1. P diffusion in fcc Rh along the Σ3 (112) symmetric tilt grain boundary with tilt axis [1-10]: RPBE (remark: the same calculation in r2SCAN missed its lab check) diffusion barrier of the P_RhV_Rh pair along [1-10] 0.54 eV, diffusion barrier of the P_RhV_Rh pair along [11-1] 0.83 eV, P interstitial/interstitialcy migration energy, [1-10] direction 1.10 eV, P interstitial/interstitialcy migration energy, [11-1] direction 2.80 eV